Simulation summary

With DFT (PBEsol), we obtain for NbTi₃O₈ in Immm a density of states within about 0.4 eV of the Fermi energy of 0.474 states/eV per atom.
With r2SCAN meta-GGA, we obtain for Sc substituting for Y in MgYCu2 in Fm-3m (1 in 8) a density of states within about 0.4 eV of the Fermi energy of 0.621 states/eV per atom.